Simulation summary

Calculations on Ba1 O9 Sn1 Sr2 Ti2 in P3m1, No. 156 with rigid-ion Morse (force field) yield a Debye temperature derived from elastic moduli of 560.7 K. Calculations on Na1 S1 Sc1 Te1 in R3m, No. 160 with LDA yield a Debye temperature derived from elastic moduli of 315.9 K. Calculations on Au1 Pb4 Pd1 in I422, No. 97 with EAM (force field) (remark: doubtful: it relaxed to a cell whose proportions differ from the given one's by over 8%) yield a Debye temperature derived from elastic moduli of 104.4 K. With PET-OMat-S (machine-learned potential), we obtain for Hg4SeS3 in Pmm2 a Debye temperature derived from elastic moduli of 166.6 K. Calculations on Ge1 O8 Si2 Sn1 in P1, No. 1 with rigid-ion Morse (force field) yield a Debye temperature derived from elastic moduli of 300.6 K. With r²SCAN, we obtain for SiGe3 in P-4m2 a Debye temperature derived from elastic moduli of 420.2 K. Calculations on Ga2 Lu1 O6 Sc1 in P-3m1, No. 164 with MACE-MPA-0 (machine-learned potential) yield a Debye temperature derived from elastic moduli of 511.5 K. With PBEsol, we obtain for Al2 N1 P1 in R-3m, No. 166 a Debye temperature derived from elastic moduli of 585.4 K.